* calcite-type cadmium carbonate: DFT (PBE) ρ<sub>calc</sub> 4.77 g/cm3, energy above the lowest-energy combination of other phases -137 meV/atom, energy of cohesion 4.95 eV per atom [experimental value: density 5.0265 g/cm³ (calcite type (otavite), 299 K, X-ray diffraction)]
* F5 Na3 O1 Ti1 (space group P2<sub>1</sub>): r2SCAN meta-GGA ρ<sub>calc</sub> 3.03 g/cm3, energy above the lowest-energy combination of other phases 2 meV/atom, energy of cohesion 4.75 eV per atom
* ThCr2Si2-type BaPd<sub>2</sub>As<sub>2</sub>: DFT (PBE) ρ<sub>calc</sub> 7.65 g/cm3, energy above the lowest-energy combination of other phases 24 meV/atom, energy of cohesion 3.81 eV per atom, DOS(E<sub>F</sub>) 0.44 per eV per atom
* Ag2 Ba1 Eu1 Mg2 (space group Pmn2<sub>1</sub>): DFT (PBE) ρ<sub>calc</sub> 5.32 g/cm3, energy above the lowest-energy combination of other phases 9 meV/atom, energy of cohesion 2.22 eV per atom, DOS(E<sub>F</sub>) 0.79 per eV per atom